Computed values

FE PbZr₀.₅Ti₀.₅O₃ (tetragonal, P4mm, (001) orientation) between the Rh-terminated faces of two RhAl(001) electrodes shorted together (16 cation planes thick, ending in (Zr,Ti)O2 below and PbO above, ordered alloy, CsCl-type RhAl strained to fit the film, abrupt single-domain model, polarized away from the top interface, at the interface that the polarization points toward) was studied in r²SCAN+rVV10 (remark: not checked against measurements; the electrode is strained by up to 5.2%), where its areal density of Zr(film)–Rh(electrode) contacts equals 12.6 per nm², its d_min(Zr_film–Rh_electrode) equals 2.75 Å, its average length of interfacial contacts between Zr atoms of the film and Rh atoms of the electrode equals 2.76 Å, its areal density of Zr(film)–Al(electrode) contacts equals 3.1 per nm², its d_min(Zr_film–Al_electrode) equals 3.33 Å and its average length of interfacial contacts between Zr atoms of the film and Al atoms of the electrode equals 3.33 Å.